With r2SCAN, we obtain for rhombohedral beryllium polonide (space group R3m) (non-spin-polarized) a volume per atom of 25 Å³ per atom.
Calculations on monoclinic Ge₂As₂O₇ (space group C2/c) with HSE06 yield a ΔEf of -1.4 eV atom⁻¹.
Calculations on the tetragonal Tb₅Pd₂Sb (001) surface (space group I4/mcm) with RPBE (remark: on the Sb side of (001), S next to Tb, H to Sb and Tb) yield a dissociation barrier of adsorbed H₂S (RPBE) of 0.12 eV and a RPBE transition-state energy for H₂S dissociation of -0.288 eV.
Calculations on orthorhombic ScPt₂Si (space group Cmcm) with r2SCAN yield a ΔEf of -1.2 eV atom⁻¹.